the C11b MoSi2(110) / one sheet of h-BN / C11b MoSi2(110) junction, listed from the bottom up, matched at 1:3:1 surface cells, strained by up to 2.2%, close-packed rows parallel, taking the sheet's zigzag rows; r²SCAN+rVV10 (remark: an idealized interface); interlayer spacing (between the h-BN and the upper MoSi2) 2.74 Å; shortest B-Si distance (between the h-BN and the upper MoSi2) 3.08 Å; shortest B-Mo distance (between the h-BN and the upper MoSi2) 3.08 Å; shortest N-Si distance (between the h-BN and the upper MoSi2) 2.74 Å; shortest N-Mo distance (between the h-BN and the upper MoSi2) 2.59 Å
hcp Ru(0001) / Pd3Si-terminated Fe2P-type Pd2Si(0001) junction, listed from the bottom up, matched at 16:3 surface cells, strained by up to 1.8%, each crystal's close-packed rows turned from the last one's by 21°; r2SCAN meta-GGA (remark: an idealized interface); interlayer separation at the Ru/Pd₂Si interface, Ru underneath 2.20 Å; interfacial Ru-Si bond length (shortest), lower Ru and upper Pd₂Si 2.33 Å; interfacial Ru-Pd bond length (shortest), lower Ru and upper Pd₂Si 2.64 Å
the C11b MoSi2(110) / 7 atomic planes of N-terminated rock-salt TiN(111) / C11b MoSi2(110) junction, listed from the bottom up, matched at 3:7:3 surface cells, strained by up to 0.8%, each crystal's close-packed rows turned from the last one's by 19° then 19°; r2SCAN meta-GGA (remark: an idealized interface); interlayer spacing at the bottom MoSi₂/TiN interface 1.66 Å; nearest-neighbour Si–N spacing (minimum) between the underlying MoSi₂ and the TiN 1.82 Å; nearest-neighbour Si–Ti spacing (minimum) between the underlying MoSi₂ and the TiN 2.97 Å; nearest-neighbour Mo–N spacing (minimum) between the underlying MoSi₂ and the TiN 2.11 Å; nearest-neighbour Mo–Ti spacing (minimum) between the underlying MoSi₂ and the TiN 2.80 Å
fcc Cu(111) / 1 atomic plane of bcc Mo(110) / fcc Cu(111) junction, listed from the bottom up, matched at 10:8:10 surface cells, strained by up to 1.1%, each crystal's close-packed rows turned from the last one's by 6° then 6°, the two leads aligned; r2SCAN meta-GGA (remark: an idealized interface); d_interlayer (Mo/top Cu) 2.24 Å; closest Mo–Cu contact distance between the Mo and the overlying Cu 2.63 Å
Mo-terminated A15 Mo3Si(001) / 4 atomic planes of hcp Ru(0001) / Mo-terminated A15 Mo3Si(001) junction, listed from the bottom up, matched at 4:15:4 surface cells, strained by up to 1.4%, each crystal's close-packed rows turned from the last one's by 14° then 14°; r2SCAN meta-GGA (remark: an idealized interface); interlayer spacing (between the lower Mo3Si and the Ru) 1.72 Å; shortest Si–Ru bond length across the Mo₃Si(bottom)/Ru interface 2.44 Å; shortest Mo–Ru bond length across the Mo₃Si(bottom)/Ru interface 2.25 Å
CsCl-type RuAl(110) / Ta-terminated rock-salt TaN(111) (7 atomic planes) / CsCl-type RuAl(110) junction, listed from the bottom up, matched at 8:12:8 surface cells, strained by up to 3%, each crystal's close-packed rows turned from the last one's by 7° then 7°; r2SCAN meta-GGA (remark: an idealized interface); interlayer spacing at the bottom RuAl/TaN interface 2.28 Å; nearest-neighbour Al–N spacing (minimum) between the underlying RuAl and the TaN 3.64 Å; nearest-neighbour Al–Ta spacing (minimum) between the underlying RuAl and the TaN 2.74 Å; nearest-neighbour Ru–N spacing (minimum) between the underlying RuAl and the TaN 3.41 Å; nearest-neighbour Ru–Ta spacing (minimum) between the underlying RuAl and the TaN 2.47 Å
Al-terminated θ-CuAl2(110) / 7 atomic planes of Ti-terminated rock-salt TiN(111) / Al-terminated θ-CuAl2(110) junction, listed from the bottom up, matched at 7:19:7 surface cells, strained by up to 1.8%, each crystal's close-packed rows turned from the last one's by 10° then 10°; r2SCAN meta-GGA (remark: an idealized interface); TiN/CuAl₂ interfacial spacing (CuAl₂ on top) 2.11 Å; shortest N-Al contact at the top CuAl₂-on-TiN interface 3.30 Å; shortest N-Cu contact at the top CuAl₂-on-TiN interface 3.33 Å; shortest Ti-Al contact at the top CuAl₂-on-TiN interface 2.56 Å; shortest Ti-Cu contact at the top CuAl₂-on-TiN interface 2.49 Å
MnP-type NiSi(010) / 4 atomic planes of hcp Ti(0001) / MnP-type NiSi(010) junction, listed from the bottom up, matched at 1:4:1 surface cells, strained by up to 3.4%, each crystal's close-packed rows turned from the last one's by 13° then 13°; r2SCAN meta-GGA (remark: an idealized interface; a layer is distorted or partly rebuilt); interlayer spacing (between the lower NiSi and the Ti) 1.85 Å; shortest Si–Ti bond length across the NiSi(bottom)/Ti interface 2.45 Å; shortest Ni–Ti bond length across the NiSi(bottom)/Ti interface 2.45 Å
bcc Mo(110) / CrB-type ZrAl(001) junction, listed from the bottom up, matched at 14:5 surface cells, strained by up to 2.1%, each crystal's close-packed rows turned from the last one's by 7°; r2SCAN meta-GGA (remark: an idealized interface; a lower structure may exist); interlayer separation at the Mo/ZrAl interface, Mo underneath 2.32 Å; interfacial Mo-Al bond length (shortest), lower Mo and upper ZrAl 2.64 Å; interfacial Mo-Zr bond length (shortest), lower Mo and upper ZrAl 2.68 Å
Ta-terminated rock-salt TaN(111) / hcp Ru(0001) junction, listed from the bottom up, matched at 3:4 surface cells, strained by up to 0.2%, each crystal's close-packed rows turned from the last one's by 30°; r2SCAN meta-GGA (remark: an idealized interface); interlayer spacing (between the lower TaN and the upper Ru) 2.21 Å; N–Ru distance of closest approach between TaN and the Ru on top of it 3.63 Å; Ta–Ru distance of closest approach between TaN and the Ru on top of it 2.45 Å
two-terminal structure with fcc Rh(111) leads joined by a bcc Ta(110) film of 4 atomic layers, listed from the bottom up, matched at 11:9:11 surface cells, strained by up to 0.4%, each crystal's close-packed rows turned from the last one's by 5° then 5°, the two leads aligned; r2SCAN meta-GGA (remark: an idealized interface); d_interlayer (Ta/top Rh) 2.21 Å; closest Ta–Rh contact distance between the Ta and the overlying Rh 2.59 Å
hcp-Ru/rock-salt-TiN/hcp-Ru stack with (0001) electrodes and an 7-atomic-layer, Ti-terminated TiN(111) barrier, listed from the bottom up, matched at 9:7:9 surface cells, strained by up to 1.6%, each crystal's close-packed rows turned from the last one's by 19° then 19°; r2SCAN meta-GGA (remark: an idealized interface); d_int (TiN to upper Ru) 2.24 Å; shortest N–Ru interatomic distance at the upper Ru/TiN interface 3.43 Å; shortest Ti–Ru interatomic distance at the upper Ru/TiN interface 2.42 Å
CsCl-type RuAl(110) / N-terminated rock-salt TiN(111) (7 atomic planes) / CsCl-type RuAl(110) junction, listed from the bottom up, matched at 6:10:6 surface cells, strained by up to 1.6%, each crystal's close-packed rows turned from the last one's by 19° then 19°; r2SCAN meta-GGA (remark: an idealized interface); TiN/RuAl interfacial spacing (RuAl on top) 1.65 Å; shortest N-Al contact at the top RuAl-on-TiN interface 1.90 Å; shortest N-Ru contact at the top RuAl-on-TiN interface 1.92 Å; shortest Ti-Al contact at the top RuAl-on-TiN interface 2.87 Å; shortest Ti-Ru contact at the top RuAl-on-TiN interface 2.65 Å
C11b WSi2(110) / 4 atomic planes of bcc Ta(110) / C11b WSi2(110) junction, listed from the bottom up, matched at 3:7:3 surface cells, strained by up to 1.9%, each crystal's close-packed rows turned from the last one's by 6° then 6°; r2SCAN meta-GGA (remark: an idealized interface); interlayer spacing (between the Ta and the upper WSi2) 2.32 Å; shortest Ta-Si nearest-neighbor distance between the Ta film and the top WSi₂ 2.63 Å; shortest Ta-W nearest-neighbor distance between the Ta film and the top WSi₂ 2.74 Å
the fcc Cu(111) / 7 atomic planes of Ta-terminated WC-type TaN(0001) / fcc Cu(111) junction, listed from the bottom up, matched at 4:3:4 surface cells, strained by up to 0.4%, each crystal's close-packed rows turned from the last one's by 30° then 30°, the two leads twinned; r2SCAN meta-GGA (remark: an idealized interface); interlayer distance from the underlying Cu to the TaN 2.30 Å; shortest Cu-N contact at the bottom TaN-on-Cu interface 3.83 Å; shortest Cu-Ta contact at the bottom TaN-on-Cu interface 2.54 Å
the bcc Ta(110) / bcc W(110) junction, listed from the bottom up, strained by up to 2.1%, close-packed rows parallel; r2SCAN meta-GGA (remark: an idealized interface); interfacial spacing for tungsten on top of tantalum 2.26 Å; shortest distance from Ta atoms in the lower slab to W atoms in the upper slab 2.78 Å
the bcc Mo(110) / CsCl-type IrAl(110) junction, listed from the bottom up, matched at 4:2 surface cells, strained by up to 2.6%, close-packed rows parallel; r2SCAN meta-GGA (remark: an idealized interface); interlayer separation at the Mo/IrAl interface, Mo underneath 2.25 Å; interfacial Mo-Al bond length (shortest), lower Mo and upper IrAl 2.73 Å; interfacial Mo-Ir bond length (shortest), lower Mo and upper IrAl 2.73 Å
the fcc Cu(111) / 7 atomic planes of Ti-terminated rock-salt TiN(111) / fcc Cu(111) junction, listed from the bottom up, matched at 13:9:13 surface cells, strained by up to 1%, each crystal's close-packed rows turned from the last one's by 14° then 14°, the two leads aligned; r2SCAN meta-GGA (remark: an idealized interface); interlayer distance from the underlying Cu to the TiN 2.23 Å; shortest Cu-N contact at the bottom TiN-on-Cu interface 3.34 Å; shortest Cu-Ti contact at the bottom TiN-on-Cu interface 2.44 Å
bcc Mo(110) / one sheet of graphene / CsCl-type NiAl(110) junction, listed from the bottom up, matched at 19:26:12 surface cells, strained by up to 2.5%, each crystal's close-packed rows turned from the last one's by 5° then 8°, taking the sheet's zigzag rows; r²SCAN+rVV10 (remark: an idealized interface); interlayer spacing (between the graphene and the upper NiAl) 3.49 Å; shortest C-Al distance (between the graphene and the upper NiAl) 3.05 Å; shortest C-Ni distance (between the graphene and the upper NiAl) 3.41 Å
bcc Mo(110) / one sheet of 2H-MoS2 / bcc Mo(110) junction, listed from the bottom up, matched at 6:5:6 surface cells, strained by up to 1.5%, each crystal's close-packed rows turned from the last one's by 19° then 19°, taking the sheet's zigzag rows; r²SCAN+rVV10 (remark: an idealized interface); interlayer spacing (between the 2H-MoS2 and the upper Mo) 2.20 Å; shortest S-Mo distance (between the 2H-MoS2 and the upper Mo) 2.41 Å; shortest Mo-Mo distance (between the 2H-MoS2 and the upper Mo) 3.67 Å
Mo-terminated A15 Mo3Si(001) / 7 atomic planes of N-terminated rock-salt TiN(111) / Mo-terminated A15 Mo3Si(001) junction, listed from the bottom up, matched at 3:10:3 surface cells, strained by up to 3.9%, close-packed rows parallel; r2SCAN meta-GGA (remark: an idealized interface; a lower structure may exist); TiN/Mo₃Si interfacial spacing (Mo₃Si on top) 1.26 Å; shortest N-Si contact at the top Mo₃Si-on-TiN interface 1.79 Å; shortest N-Mo contact at the top Mo₃Si-on-TiN interface 1.94 Å; shortest Ti-Si contact at the top Mo₃Si-on-TiN interface 2.74 Å; shortest Ti-Mo contact at the top Mo₃Si-on-TiN interface 2.78 Å
MnP-type NiSi(010) / one sheet of h-BN / MnP-type NiSi(010) junction, listed from the bottom up, matched at 3:16:3 surface cells, strained by up to 2%, each crystal's close-packed rows turned from the last one's by 10° then 10°, taking the sheet's zigzag rows; r²SCAN+rVV10 (remark: an idealized interface; a layer is distorted or partly rebuilt; a lower structure may exist); interlayer spacing (between the h-BN and the upper NiSi) 3.31 Å; shortest B-Si distance (between the h-BN and the upper NiSi) 3.17 Å; shortest B-Ni distance (between the h-BN and the upper NiSi) 2.71 Å; shortest N-Si distance (between the h-BN and the upper NiSi) 2.95 Å; shortest N-Ni distance (between the h-BN and the upper NiSi) 2.15 Å
interface of fcc Cu and I4/mmm Pt₂Si with Cu(111) ∥ Pt₂Si(112), listed from the bottom up, matched at 16:4 surface cells, strained by up to 2.4%, each crystal's close-packed rows turned from the last one's by 10°; r2SCAN meta-GGA (remark: an idealized interface); interlayer separation at the Cu/Pt₂Si interface, Cu underneath 2.20 Å; interfacial Cu-Si bond length (shortest), lower Cu and upper Pt₂Si 2.38 Å; interfacial Cu-Pt bond length (shortest), lower Cu and upper Pt₂Si 2.46 Å
the rock-salt TiN(001) / fcc Rh(111) junction, listed from the bottom up, matched at 11:16 surface cells, strained by up to 1.2%, each crystal's close-packed rows turned from the last one's by 4°; r2SCAN meta-GGA (remark: an idealized interface); interlayer spacing (between the lower TiN and the upper Rh) 2.27 Å; N–Rh distance of closest approach between TiN and the Rh on top of it 2.20 Å; Ti–Rh distance of closest approach between TiN and the Rh on top of it 2.37 Å